{"compound": "ordered ZnIn1.5Al0.5O4", "space_group": "R-3m", "system": "neutral V_{Zn} center, 28-site supercell, all Δμ = 0 relative to the elemental phases", "method": "DFT (PBEsol)", "E_form [eV]": 6.26}